Simulation summary

| Formula | Space group | Method | Remark | Formation energy [eV atom⁻¹] |
|---|---|---|---|---|
| V3W5 | Im-3m | AM05 | doubtful: it includes the strain energy of another functional's geometry | -0.08 |
| Al2Lu2NSc4 | I4/mmm | PET-OMAD-S (machine-learned potential) | - | -0.68 |
| CoNiSbSn | Pmma | DFT-PBEsol | - | -0.23 |
| Pt5Zn | P4/mmm | DFT-PBEsol | - | -0.18 |